When a N atom occupying a C lattice site (site 4 of 4) in TiSi3C4 [P3m1, No. 156] (on 1 of 16 sublattice sites) is calculated with HSE03, the theoretical widest gap near the Fermi level is 1.375 eV and the theoretical gap between filled and empty levels is 0.000 eV. When a neutral Mg-site vacancy (site 1 of 2) in Mg3ZnO4 [Cmmm, No. 65] (supercell size: 32 atoms, reference: pure elements) is calculated with PET-OMat-S (machine-learned potential), the defect formation energy is 7.02 eV. When a Br atom occupying a S lattice site (next to 4 Hf and 1 Zr) in HfZrGe2S2 [P4mm, No. 99] (on 1 of 8 sublattice sites) is calculated with r²SCAN, the substitution energy is 1.78 eV. When a B atom occupying a Ge lattice site (site 2 of 2) in 4H-GeC (biaxial ε∥ = -2% on (0001), doping level 1/16) is calculated with PBEsol, the lattice constant a is 3.157 Å, the lattice constant c is 10.55 Å, the mean distance from the doped site to its 4 nearest neighbours is 1.749 Å and the change in volume per atom is -1.092 %. We ran SevenNet-l3i5 (machine-learned potential) on a neutral O-site vacancy (5-fold site) in SrBe3O4 [P-62c, No. 190] (supercell size: 48 atoms, reference: pure elements) and found that its defect formation energy is 6.73 eV. We ran r²SCAN on a neutral Al-on-As antisite defect in WZ AlAs (72-atom supercell) (remark: doubtful) and found that its net spin moment of the cell is 0.500 μB and its largest spin moment on one atom is 0.059 μB. We ran PBE on WTeMo2O12 [Imm2, No. 44] (remark: doubtful: it includes the strain energy of another functional's geometry) and found that its energy of formation is -1.60 eV/atom. When a Hf atom occupying a Nb lattice site in TaNbC2 [P4/mmm, No. 123] (on 1 of 8 sublattice sites) is calculated with PBEsol (remark: doubtful), the substitution energy is -0.80 eV.